Simulation summary

formula; case; functional; remark; decadic logarithm of the Eyring–Polanyi rate per bond in s⁻¹ at 80 °C in neat water; decadic logarithm of the Eyring–Polanyi rate per bond in s⁻¹ at 160 °C in neat water
neutral aqueous hydrolysis of InCl₂(H₂O)–SbH₂ (a cluster mimicking InSb) at the In–Sb bond; 3 further explicit waters, in pure water, hydrolysis; PBE0-D3(BJ)/SMD//B3LYP-D4; "this method missed its lab check; the change with temperature is unreliable; the metal has fewer neighbors than in many solids, so may react far more easily than its film; the metal may hold too few waters; ωB97M-V's barriers on metals are below measured ones"; -5.0; -3.3